Computed values

Co<sub>4</sub>Si<sub>3</sub> in P2<sub>1</sub>
functional: r2SCAN meta-GGA
enthalpy of formation: -0.38 eV atom⁻¹

Ti3B2 in Pmn21
functional: r2SCAN meta-GGA
enthalpy of formation: -0.71 eV atom⁻¹

wurtzite MgSe in P63mc, no spin
functional: r2SCAN+rVV10
enthalpy of formation: -1.45 eV atom⁻¹
measured: MgSe (NaCl type (B1), Fm-3m): formation enthalpy = -272 kJ/mol (298 K)

BiCoS<sub>5</sub>Y in P2<sub>1</sub>
functional: r2SCAN+rVV10
enthalpy of formation: -0.99 eV atom⁻¹

Ni<sub>5</sub>Si in Cmmm
functional: r2SCAN meta-GGA
enthalpy of formation: -0.26 eV atom⁻¹

GeNbO<sub>6</sub>Sc in Pnc2
functional: r2SCAN meta-GGA
enthalpy of formation: -2.78 eV atom⁻¹

GaO<sub>6</sub>V<sub>3</sub> in Ia-3
functional: r2SCAN+U
enthalpy of formation: -2.42 eV atom⁻¹

B<sub>2</sub>Hf<sub>5</sub>Ti<sub>2</sub> in P-6m2
functional: r2SCAN meta-GGA
enthalpy of formation: -0.33 eV atom⁻¹

MnO<sub>3</sub>Zn<sub>2</sub> in Cm
functional: r2SCAN+U
enthalpy of formation: -1.78 eV atom⁻¹

ScMg3TiSb4 in P63/mmc
functional: r2SCAN+rVV10
enthalpy of formation: -0.52 eV atom⁻¹

BaNS<sub>4</sub>V<sub>3</sub> in Pm
functional: r2SCAN meta-GGA
enthalpy of formation: -1.42 eV atom⁻¹

Cu<sub>3</sub>O<sub>5</sub>Sn in P2<sub>1</sub>2<sub>1</sub>2<sub>1</sub>
functional: r2SCAN+U
enthalpy of formation: -1.12 eV atom⁻¹